Task: estimate the PBEsol result for the monoclinic Cu1 In3 (0 1 0) surface [#11] (11.8 Å thick).
Answer: calculated bandgap 0.00 eV

Q: What does MACE-MPA-0 (machine-learned potential) give for monoclinic Nb1 O4 Sc1 [#12]?
A: The lowest optical phonon frequency at Γ (imaginary shown as negative) is 82.36 cm⁻¹.

Task: estimate the r2SCAN result for tetragonal Cr2 F12 Nb1 Ta1 [#139] (remark: doubtful: the cell and its end members may not have kept one structure).
Answer: mixing energy relative to CrTaF$_6$ and CrNbF$_6$ in the P4/mmm structure -13.97 meV per atom

Q: What does PBEsol+D3(BJ) give for the (100) surface of KHSe3 [P-1] (18.9 Å film) (remark: doubtful: it includes the strain energy of another functional's geometry)?
A: The surface energy σ is 0.43 J/m2.

Q: What does r²SCAN+rVV10 give for P substituting for S in MoSTe [P-6m2] (1 in 8)?
A: The unit cell dimension a is 3.349 Å, the lattice parameter c is 13.17 Å, the average of the 3 shortest interatomic distances from the doping site is 2.453 Å and the relative change in mean atomic volume is -1.040 %.

Task: estimate the PBEsol result for the rhombohedral Hf1 O3 Pb1 (11$\bar{2}$0) surface [#148] (11.0 Å thick).
Answer: ionization potential (IP) 5.93 eV

Task: estimate the PBEsol+DMFT result for ScTi5Zn7 [R3m].
Answer: largest screened d-shell local moment in the paramagnetic phase 0.789 μ_B, largest unscreened (instantaneous) d-shell local moment 1.869 μ_B and quasiparticle mass enhancement factor m*/m$_b$ 1.456

Task: estimate the r2SCAN result for monoclinic Cd1 Cu2 Ge1 S1 Se3 [#8].
Answer: ΔH$_f$ -0.45 eV/atom